Computed values

| Crystal | Symmetry | Method | Result |
|---|---|---|---|
| Rb2MnI5 | I4mm, No. 107 | r2SCAN+U+rVV10 | mean combined spin moment of each Mn atom and the polarization it induces 4 Bohr magnetons |
| FeNF2 | C2/m, No. 12 | r2SCAN+U+rVV10 | mean combined spin moment of each Fe atom and the polarization it induces 4 Bohr magnetons |
| AlV2F9 | P-3m1, No. 164 | r2SCAN+U | mean combined spin moment of each V atom and the polarization it induces 2 Bohr magnetons |
| RbCr2PaO8 | C2/m, No. 12 | r2SCAN meta-GGA | mean combined spin moment of each Cr atom and the polarization it induces 1 Bohr magnetons |